Cs₃WH₇ [Fmm2, orthorhombic]; DFT-r2SCAN; computed energy gap: 1.78 eV